Computed values

initially unpassivated GaN(10-10) with fluorine adsorbed to an areal density of 8.1 atoms/nm², in-plane supercell area: 0.99 nm2 / r²SCAN+rVV10 (remark: a rebuilt layer, which a real surface needn't reach) / average Bader charge before modification on lifted surface Ga bonded to 2 added F 1.55 e / mean net Bader charge after modification, lifted surface Ga atoms bonded to 2 added F atoms 1.94 e
gas-phase dissociative electron attachment e⁻ + Te(NH2)(OtBu) → Te(NH2)⁻ + OtBu / B2GP-PLYP-D3(BJ)//ωB97X-D3(BJ) (remark: not checked against measurements) / thermodynamic threshold energy at 0 K 0.92 eV